Simulation summary

Mg₃In₂Sn₆ [P-1] by r2SCAN → Bader volume averaged over Mg sites 8.5 Å3, Bader volume averaged over In sites 28.9 Å3, Bader volume averaged over Sn sites 32.9 Å3
Ac2Au3Al4Ge [P-4m2] by r2SCAN → electron occupation of the 6d subshell per actinium atom 2.3, occupied Ac 6d band center relative to the Fermi level -2.73 eV, electron occupation of the 5f subshell per actinium atom 0.4, occupied Ac 5f band center relative to the Fermi level -3.27 eV, electron occupation of the 5d subshell per gold atom 9.5, occupied Au 5d band center relative to the Fermi level -5.39 eV
Sc₅NSe₄ [I4/m] by r2SCAN → volume dependence of the magnetic moment, ∂ln m/∂ln V 0.87, bulk modulus under hydrostatic loading 85.0 GPa
La3Pd7Ag2 [R-3m] by r2SCAN → electron occupation of the 4d subshell per silver atom 9.8, occupied Ag 4d band center relative to the Fermi level -5.20 eV